Computed values

Compound; Symmetry; Theory; C46 [GPa]
monoclinic Ta2S3; No. 11; r2SCAN; 17.4